Q: What does DFT-PBEsol give for Sc2O (P63mc)?
A: The heat of formation is -2.03 eV/atom.

Q: What does r²SCAN-L give for CaCu2SeS (C2/m)?
A: The electron effective mass m* is 0.18 mₑ.

Task: estimate the r²SCAN+SOC result for HfSc2N3 (Immm).
Answer: heat of formation -2.18 eV/atom

Task: estimate the DFT-PBEsol result for Heusler AlCo2Ti (+2.4% biaxial strain in the (001) plane) (remark: without LO-TO splitting).
Answer: top zone-centre optical mode 364 cm-1